With HSE06, we obtain for an added F atom (bonded to 1 Si at 1.60 Å; 0.8 Å into the amorphous SiO2 from the interface at the Si face (0001) of 4H-SiC) at a Si dangling bond (backed by three C) with added F (charge 0; at the interface at the Si face (0001) of 4H-SiC) in a stack of nitrided SiO2 layer on the basal faces of 4H-SiC (remark: one small model of the interface) a ground-state IAO charge of F of -0.53 e.
Calculations on an added F atom (bonded to 1 Al at 1.83 Å and 1 Ga at 2.02 Å with an angle of 147°; 0.3 Å into the amorphous Al2O3 from the interface) at a Ga dangling bond (backed by three As) with added F (charge 0; 0.6 Å into the In0.5Ga0.5As from the interface) in a stack of Al2O3 on In0.5Ga0.5As(110) with HSE06 (remark: one small model of the interface; the alloy is an ordered stand-in) yield a ground-state IAO charge of F of -0.51 e.